Calculated properties

compound; symmetry; case; functional; WF [eV]
Zr4TiZn(110) slab; P4/mmm; 4.4 Å film; PBEsol; 3.94
RuRh3(100) slab; I4/mmm; 7.5 Å film; WC; 5.18
Pd8AuSn2(001) slab; Immm; 6.0 Å film; r2SCAN; 4.92
K2VBr6; -; (111)-cut slab, about 12 Å thick (on the ordered crystal's own axes), with Cs for the outermost K; r2SCAN; 5.57